Simulation summary

tetragonal TiAlN2 (I41/amd, tetragonal), I_i migration, kick-out configuration with I in place of N at the energy minimum, transport in the fastest direction, lying within the (001) plane
functional: RPBE + harmonic transition-state theory on rescaled r2SCAN geometries and vibrations
remark: not checked against measurements; the small cell strains the interstitial, raising its energy; the small cell strains the saddle, raising its energy; one saddle of the network is mostly a move of host atoms, with an assumed prefactor; a lower path may have been missed; most of the impurity would be trapped at vacancies, so a measured diffusivity would be lower; reaching this path from the most stable site may cost more
log10 of the diffusivity in m²/s (100 °C): -55.6
log10 of the diffusivity in m²/s (400 °C): -34.2
log10 of the diffusivity in m²/s (800 °C): -24.2
activation energy of diffusion (Arrhenius slope at 400 °C): 3.57 eV
log10 of the diffusion prefactor D0 in m²/s (400 °C): -7.4